non-crystalline In–Ga–Zn oxide with [In]:[Ga]:[Zn] = 1:2:1, In atom (bonded to 6 O at 2.06 to 2.61 Å), quenched sample no. 4, free of defects
functional: r2SCAN with semicore states
remark: such values missed their lab check, which had only other elements; a learned potential made the glass
¹¹⁵In NMR quadrupolar coupling parameter C_Q: -223 MHz

W on N's site in free-standing monolayer h-BN
functional: DFT-HSE06
remark: such values missed their lab check
(+/0) defect level above the top of the valence band: 0.78 eV
CTL (+1/0) w.r.t. vacuum: -5.78 eV
(0/-) defect level above the top of the valence band: 4.04 eV
CTL (0/-1) w.r.t. vacuum: -2.53 eV

ferroelectric orthorhombic zirconium oxide, Cr<sub>Zr</sub>
functional: DFT-HSE06
nearest-neighbour Cr–O distance, charge state +2: 1.58 angstrom
off-center distance of the Cr dopant, charge state +2: 0.24 angstrom
nearest-neighbour Cr–O distance, charge state +1: 1.59 angstrom
off-center distance of the Cr dopant, charge state +1: 0.33 angstrom
nearest-neighbour Cr–O distance, charge state 0: 1.78 angstrom
off-center distance of the Cr dopant, charge state 0: 0.26 angstrom

CH<sub>2</sub>CHCHCHO(a) → CH<sub>2</sub>CHCHCO(a) + H(a) on the Rh(111) facet
functional: RPBE//rev-vdW-DF2
remark: not checked against measurements
energy change of the surface reaction, each species adsorbed on its own: -0.24 eV